{"compound": "Pt₃Zn₃Sn₂", "space_group": "Pm, monoclinic", "system": "under +2.4% shear between [010] and [100]", "method": "PET-OMat-S (machine-learned potential)", "energy relative to the unstrained cell [meV/atom]": 1.559, "shear stress [GPa]": 1.138}
{"compound": "Mg2Hg3Te5", "space_group": "Imm2", "method": "DFT (PBE)", "volume [Å³/atom]": 37}